Calculated properties

According to vdW-DF3-opt1, an In-for-Ga substitution (In_{Ga}) (site 1 of 4) in Ga4Al4NP7 (P1) (site fraction 1/8) (remark: doubtful: it includes the strain energy of another functional's geometry) has an energy of substitution of 0.68 eV.

According to PET-OMAD-S (machine-learned potential), an In-for-Cu substitution (In_{Cu}) in chalcopyrite-type CuPN2 (site fraction 1/8) has an energy of substitution of 2.19 eV.

At the HSE06 hybrid DFT level, an In-for-B substitution (In_{B}) in BaBiBS4 (P-1) (site fraction 1/6) shows an energy of substitution of 1.07 eV.

According to HSE06 hybrid DFT, a Co-for-Pd substitution (Co_{Pd}) in NbPdSi (Pnma) (site fraction 1/8) has an energy of substitution of 0.88 eV.